r2SCAN+rVV10 predicts that HfSe<sub>4</sub> (space group C2/c, monoclinic) (spin-unpolarized) has a ρ<sub>calc</sub> of 6.40 g/cc and an energy of cohesion of 4.35 eV per atom.
r2SCAN+rVV10 gives NbNi<sub>5</sub>I<sub>2</sub> (space group I4/mmm, tetragonal) a ρ<sub>calc</sub> of 7.59 g/cc, an energy of cohesion of 4.37 eV per atom and a N(E<sub>F</sub>) of 0.501 per eV per atom.
r2SCAN+rVV10 gives Ir<sub>2</sub>S<sub>2</sub>BrCl (space group Pmm2, orthorhombic) an E<sub>form</sub> of -0.5 eV per atom.
r2SCAN+rVV10 predicts that LiOsWO<sub>6</sub> (space group Pbcn, orthorhombic) has a maximum atomic magnetic moment μ<sub>max</sub> of 1.31 μ_B and a magnetization of 0.37 T.